First-principles data

1. sapphire (Al2O3), Cd replacing Al, q = +1, S = 1, approximate C3 symmetry: DD-PBE0 on HSE06 geometries (remark: such values missed their lab check; not corrected for spin contamination; values under 150 MHz may be the supercell's) ZFS parameter D (spin-spin only) -24 MHz, magnitude of the transverse zero-field splitting from dipolar spin-spin coupling alone 0.00 MHz
2. monoclinic HfO2(001) hydroxylated to 7.6 bridging OH nm⁻², ordered monolayer of the silanetriol C4H12O3Si (O-H* + R-Si(OH)3 → O-Si(OH)2R* + H2O, R = butyl), molecular coverage 3.79 nm⁻², 1 per periodic cell: r2SCAN+rVV10 on rev-vdW-DF2 geometries (remark: this kind of calculation missed its lab check; such changes were mostly too negative; the silanes aren't cross-linked) ΔWF upon coating (vacuum-level offset, band bending not included) -0.62 eV
3. amorphous Si2N2O surface bearing 1.7 NH2, 3.4 OH and 3.4 NH nm⁻², N atom (bonded to 2 C and Hf; accepting an H bond from N; one of 4 alike) of intact adsorbed Hf(NMe2)4, surface concentration Γ = 0.85 nm⁻²: r2SCAN+rVV10 (remark: one small patch, and a learned potential made the glass; the surface is metastable, as it has a lower form) shortest N-C bond distance 1.45 Å, longest N–C bond length 1.46 Å, nitrogen–hafnium bond length 2.07 Å, H-bond distance as acceptor, measured to the H on the donor N 1.87 Å, z coordinate relative to the highest non-hydrogen atom of the slab without adsorbate 1.4 Å
4. C_Si–F complex near the interface between SiO2 and the polar faces of 4H-SiC, 0.8 Å from the SiO2/4H-SiC(0001) Si-face interface (interface 1), on the 4H-SiC side: HSE06 hybrid DFT (remark: one site in one model; includes a wider rearrangement of the stack; its depth differs with its charge; not checked against measurements) Eb(F) at constant q = +1 (vs. free F atom, Eb > 0 means bound) 6.25 eV
5. 2L-CaI2 (antiparallel, AbC AcB → AbC BaC sliding), stacking notation starts at the bottom, capitals mark anions: optB86b-vdW (remark: the same calculation in r2SCAN+rVV10 missed its lab check; sensitive to the choice of valence shells) FK-model width of a shear domain boundary 2.86 nm
6. amorphous Ga2O3, O atom (bonded to 4 Ga; 2.84 Å from the defect) at interstitial H (charge +1; as a hydroxyl; nearest metals Ga at 2.5 Å, Ga at 2.5 Å, Ga at 2.7 Å, Ga at 2.9 Å and Ga at 3.1 Å): HSE06 on r2SCAN geometries (remark: such values missed their lab check; a learned potential made the glass) electric quadrupole coupling constant C_Q of the O-17 nucleus -1.22 MHz
7. GaN, Mn–In complex (Mn_Ga–In_Ga), charge +2, spin 1, about C1 symmetry, nucleus: Ga with 4 N at 1.92 to 2.04 Å, 3.24 Å from the atom with the most spin, mean of 2 alike: DD-PBE0 on HSE06 geometries (remark: the isotropic part lacks core polarization) isotropic hyperfine parameter a(⁶⁹Ga) 24.5 MHz, anisotropic part (A∥ − a_iso)/2 of the ⁶⁹Ga hyperfine interaction 2.01 MHz
8. In-Zn-O in the amorphous phase (In:Zn at. ratio 5:1), O atom (bonded to 3 In and 1 Zn; 3.01 Å from the defect) at an O vacancy holding two H (charge 0; as two H on metals; the missing O was bonded to 2 In and 1 Zn; nearest metals Zn at 2.0 Å, In at 2.2 Å, In at 2.5 Å, Zn at 2.7 Å and In at 3.5 Å): r2SCAN meta-GGA (remark: not checked against measurements; a learned potential made the glass; includes a lasting rearrangement of the glass; with the core hole its sign may differ) initial-state oxygen 1s core-electron binding energy minus its mean value in the film without defects -0.11 eV, ΔEB(O 1s, initial state) with respect to the same site in the defect-free cell 0.36 eV
9. H-covered Ge(001)-2×1, reaction Si2H6(g) + H* → Si2H5* + H2(g) (exchange with a surface group; the molecule's Si atom gives one of its own H atoms to the leaving group, and takes the surface's) at a surface Ge atom, periodic surface cell, 2.56 nm²: transition-state theory on HSE06-D3(BJ)//r2SCAN+rVV10 (remark: not checked against measurements) log10 of the gas-surface reaction rate in s⁻¹ per free site at a reactant gas pressure of 1 Torr and 300 °C -11.5, log10 of the gas-surface reaction rate in s⁻¹ per free site at a reactant gas pressure of 1 Torr and 400 °C -9.3, log10 of the gas-surface reaction rate in s⁻¹ per free site at a reactant gas pressure of 1 Torr and 500 °C -7.6, log10 of the rate constant in s⁻¹ from the adsorbed state at 300 °C -5.4, log10 of the rate constant in s⁻¹ from the adsorbed state at 400 °C -2.6, log10 of the rate constant in s⁻¹ from the adsorbed state at 500 °C -0.4
10. near-interface hydrogen interstitial in a-SiO2/ML-MoS2, at a depth of 0.4 Å inside the single-layer MoS2 measured from interface 2, with 1 O bond(s) in the +1 charge state and 1 S bond(s) in the -1 charge state: HSE06+D3(BJ) (remark: one site in one model; includes a wider rearrangement of the stack; this method missed its lab check; includes rebonding) configuration-coordinate difference ΔQ between the +1 and -1 charge states 7.1 amu^½ Å
11. Cl2 adsorbed on hydroxylated wurtzite ZnO(0001) with 5.6 bridging OH per nm², associative (non-dissociative) adsorption at 0.92 nm⁻²: r2SCAN+rVV10 (remark: partly dissociated, with a bond stretched by over 18%; the slab has an unscreened polarization field; at best metastable, as a reacted form is lower in r2SCAN+rVV10; a bond of the surface opens) shortest Cl_ads–O_surf bond distance 1.94 Å, largest Cl-Cl bond length change upon adsorption 0.388 Å
12. ZnO in the P63mc structure containing 5.9×10²⁰ yttrium impurities per cubic centimeter on 1.39% of the zinc lattice positions, neutral dopants arranged periodically, fixed undoped r2SCAN cell, without spin-orbit interaction: TASK on r2SCAN geometries (remark: the same calculation in HSE06 missed its lab check) EF relative to the VB edge 2.852 eV, increase in the optical gap ΔEg,opt 0.879 eV, electron optical effective mass 0.399 mₑ, bare plasma frequency ωp 1.42 eV
13. lithium and phosphorus co-doped zinc blende AlN, 16.7 at.% Li and 16.7 at.% P on the cation sublattice, stress-free, Al32Li8P8N48 SQS supercell, one configuration: DFT-LDA (remark: not checked against measurements) energy above the wurtzite phase -47.2 meV per formula unit
14. tetragonal (P42/nmc) ZrO2 with Sr on 6.25% of the cation sites and compensating vacancies on 3.12% of the O sites, clamped to the polar phase's (111) plane at -2% biaxial strain, in its own lowest orientation, one quasi-random Zr30Sr2O62 cell: DFT-LDA (remark: the same calculation in r2SCAN+rVV10 missed its lab check) energy referenced to the polar Pca21 film -43.0 meV per formula unit
15. bond-breaking step N2H4* → NH2NH* + H* on chlorine-precovered molybdenum (321), 7.2 Cl nm⁻², cell cross-section 1.11 nm^2: harmonic transition-state theory on optB88-vdW//rev-vdW-DF2 (remark: the same calculation in rev-vdW-DF2 missed its lab check on clean surfaces' barriers) lg(k_fwd/s⁻¹) at 200 °C 6.4, lg(k_fwd/s⁻¹) at 300 °C 7.6, lg(k_fwd/s⁻¹) at 400 °C 8.4, lg(k_rev/s⁻¹) at 300 °C, site-normalised, unit coverages 2.9
16. BN (space group F-43m, cubic), missing B atom, spin magnetic moments of 1 and 0 μB in charge states -2 and -3, respectively: r2SCAN meta-GGA (remark: such barriers missed their lab check, and real ones can be far lower) classical thermal barrier for electron capture from the 1D configuration-coordinate model, starting charge state -2 0.93 eV, Marcus barrier for electron capture in charge state -2 1.50 eV